DFT results

DFT (PBE) predicts that Be3CdS2Se2 (R3m) (remark: doubtful: it includes the strain energy of another functional's geometry) has an energy of formation of -0.7 eV per atom.
PET-OMAD-S (machine-learned potential) predicts that Hg2SSe (Cm) has an energy of formation of -0.2 eV per atom.
DFT-LDA gives As2STe2 (R3m) an energy of formation of -0.1 eV per atom.
PW91 gives BiKMg (P4/nmm) an energy of formation of -0.5 eV per atom.
PBE+U gives BEuRh4 (P6/mmm) an energy of formation of -0.3 eV per atom.
PBE+rVV10L predicts that Ca2TiRuO6 (I4/m) has an energy of formation of -2.6 eV per atom.
MACE-MPA-0 (machine-learned potential) predicts that Pb3S2Se3Sn2 (R3m) has an energy of formation of -0.5 eV per atom.
DFT (PBEsol) gives Ge3Si5 (R3m) (remark: doubtful: it includes the strain energy of another functional's geometry) an energy of formation of 0.0 eV per atom.